amorphous 1:1:4 indium-gallium-zinc oxide, Zn atom (bonded to 4 O; 3.64 Å from the defect) at an O vacancy holding one H (charge -1; as H on metal; the missing O was bonded to 1 Ga and 2 Zn; nearest metals Ga at 1.9 Å, Zn at 2.0 Å, Zn at 2.5 Å, Zn at 3.5 Å and Zn at 3.6 Å) | r2SCAN meta-GGA (remark: not checked against measurements; a learned potential made the glass; metals trap two of the electrons, and in HSE06 such forms are almost never as stable as charge +1; includes a lasting rearrangement of the glass; without the cell's charged background, about 0.2 eV higher per unit of positive charge; with the core hole its sign may differ) | initial-state Zn 1s binding energy relative to the average for zinc in the defect-free film -0.30 eV | Zn 1s binding energy shift in the initial-state approximation, relative to the same atom without the defect 0.10 eV
amorphous 1:3:2 indium-gallium-zinc oxide, O atom (bonded to 1 In and 3 Ga; to 3 Ga without the defect; 2.45 Å from the defect) at an O vacancy holding one H (charge -1; as H on metal; the missing O was bonded to 2 In and 1 Ga; nearest metals Ga at 1.8 Å, In at 1.8 Å, In at 2.0 Å, Ga at 3.2 Å and Ga at 3.2 Å) | LAK on r2SCAN geometries (remark: such values missed their lab check; a learned potential made the glass; it may ionize in a larger cell; metals trap two of the electrons, and in HSE06 such forms are almost never as stable as charge +1) | ¹⁷O quadrupolar coupling constant C_Q 3.45 MHz
La-doped HfO2/SiO2 on Si(001), O atom (bonded to 2 Si at 1.65 to 1.66 Å with an angle of 140°; 1.7 Å from the defect's centre; at the Si/SiO2 interface at the channel's lower face) at a Si dangling bond (backed by two Si and one O) (charge 0; spin moment 1 μB; 0.4 Å into the Si from the Si/SiO2 interface at the channel's lower face) in a stack | r2SCAN ΔSCF on HSE06 geometries (remark: atoms' shifts narrowly missed their lab check; one small model of the interface; the mean of any spin-split line) | O 1s BE shift vs. the same atom without the defect -0.08 eV
aqueous reaction Si(OH)$_{3}$-NH$_{2}$ + F⁻ + NH$_{4}$⁺ (Si–N cleavage, silicon nitride cluster model), microsolvated by 3 additional H2O, c(preassociated etchant) = 1 mol/L, competing associative path, not the lowest path found | r2SCAN-D4/SMD//B3LYP-D4 (remark: this method missed its lab check; ωB97M-V's Si-N barriers are far below those from measured etch rates) | ΔG‡ at 25 °C (maximum rise in G from the reactants or any prior minimum) 30.8 kJ/mol
polar orthorhombic (Pca21) HfO2 with Si on 6.25% of the cation sites and Ce on 6.25% of the cation sites, stress-free, one quasi-random Hf28Si2Ce2O64 cell | r2SCAN+rVV10 | ECN of O 3.0 | d$_{mean}$(O), bond length 2.076 angstrom
wurtzite GaN with Sb on 16.7% of the cation sites, stress-free, one quasi-random Ga40Sb8N48 cell | r2SCAN+rVV10 | mean Bader charge on Ga atoms 1.65 e | mean Bader charge on Sb atoms 1.50 e | mean Bader charge on N atoms -1.63 e
amorphous 2:2:1 indium-gallium-zinc oxide, O atom (bonded to 1 In and 2 Ga at 1.82 to 2.11 Å), undefected host, quenched structure no. 2 | r2SCAN meta-GGA (remark: such values missed their lab check; a learned potential made the glass) | ¹⁷O quadrupolar coupling constant C_Q 4.74 MHz | quadrupolar asymmetry 0.69
[Zr(OH)$_{4}$(H$_{2}$O)$_{2}$](aq) + C$_{2}$H$_{5}$NO$_{2}$ ⇌ [Zr(C$_{2}$H$_{4}$NO$_{2}$)(OH)$_{3}$(H$_{2}$O)](aq) + 2 H$_{2}$O, ligand, in any protonation state: acetohydroxamate | DLPNO-CCSD(T)/CBS//B3LYP-D4 plus ωB97M-V/SMD solvation with no outer waters (remark: not checked against measurements, and ωB97M-V/SMD's mean absolute error on binding constants is 8.1 log units) | logarithmic equilibrium constant log K at 25 °C 10.4
diamond cubic Si (Fd-3m), Pb on Si's site, neutral, 1e20 defects/cm³ | PBEsol (partly with r2SCAN force constants) + T-matrix and Boltzmann transport (remark: the same calculation in r2SCAN missed its lab check) | lattice thermal conductivity suppression (1 − κ$_{L}$/κ$_{L}$,0) at 300 K 61 % | increase in inverse thermal conductivity at 300 K 12 m K/kW
SnF$_{4}$(001) slab, reaction SnCl2* + F* + HCl(g) → SnCl3* + HF(g) at a top Sn atom (originally bonded to 6 F), 1.65 nm² slab cell | ωB97M-V//r2SCAN+rVV10 (remark: not checked against measurements; a state may be metastable) | ligand-uptake reaction energy 0.48 eV
La on Si's site in a stack of amorphous SiO2 between W(110) electrodes with 1.8 more O per nm², 3.0 Å from the electrode's outer plane at interface 1, at a site bonded to 4 O, 8.8×10¹³ per cm² | LAK (remark: one site in one model; the defect moves or rebonds away from this site; includes another atom's leaving its site; only its sign was checked against measurements) | change in electron barrier height, ΔΦ$_{B}$,n (positive = higher EWF) -0.23 eV
OH at an selenium site in freestanding monolayer 2H-WSe$_{2}$ | HSE06 hybrid DFT (remark: a lower bound, as the guest's own compounds aren't counted; not checked against measurements) | neutral formation energy, W-rich, with O from O$_{2}$ gas and H from H$_{2}$ gas -0.84 eV | neutral formation energy, Se-rich, with O from O$_{2}$ gas and H from H$_{2}$ gas 0.13 eV